Crystal	Case	Theory	Remark	Result
threefold-coordinated Si with two O and one Si neighbours and an unpaired dangling bond, near the SiO2/Si(001) interface (model 2)	0.9 Å into the amorphous SiO2 from interface 1, total charge 0, reaction: Si-H + H2O → Si-OH + H2	RPBE	one path at one site in one model; the products have a lower arrangement; not checked against measurements	activation energy for the reverse reaction, E_a,r 1.23 eV; reaction energy (negative = exothermic) 0.34 eV
uncovered W(110) surface	reaction MoCl4* → MoCl3* + Cl* (further dissociation; following MoCl5 → MoCl4* + Cl*; the grafted Mo is bonded to four W of the surface), periodic surface cell, 1.13 nm²	rev-vdW-DF2//r²SCAN+rVV10	not checked against measurements; a structure isn't fully relaxed	backward reaction barrier 0.02 eV
O vacancy in the vicinity of the a-InGaZnO4/a-SiO2 interface	2.2 Å into the amorphous InGaZnO4 from interface 1, total charge +1, reaction: H in the O vacancy → the vacancy + H on a nearby anion	DFT-HSE06	one path at one site in one model; an end point may not be fully relaxed; may include a change elsewhere in the stack; the products have a lower arrangement; not checked against measurements	activation energy for the reverse reaction, E_a,r 1.31 eV; reaction energy (negative = exothermic) 0.18 eV
α-cristobalite SiO2(101) slab terminated by 4.9 single Si–OH groups per nm² of surface	etch step (*O)3Hf(OH) + HF(g) → (*O)3HfF + H2O(g) (HF replacing OH; Hf in place of the reacting Si atom), supercell cross-section 1.63 nm²	rev-vdW-DF2//r²SCAN+rVV10	r2SCAN+rVV10 missed its lab check on barriers; a barrierless path may exist; a higher saddle may lie on the way; the saddle covers only a later part of the step; the saddle covers only part of the step	reverse barrier height measured from the adsorbed product state 0.07 eV